Calculated properties

Cu9 Y2 Zn8 [R-3m, rhombohedral] by DFT-r2SCAN → phonon-limited resistivity at 300 K along the best direction in r2SCAN 19.04 μΩ cm, ratio of the highest to the lowest resistivity by direction in r2SCAN 1.43, phonon-limited resistivity at 77 K by Ziman's formula in r2SCAN 4.18 μΩ cm, rise of the phonon-limited resistivity with temperature at 300 K in r2SCAN 0.354 % per K, Drude lifetime of the electrons at 300 K 11.6 fs, plasma energy in r2SCAN 4.21 eV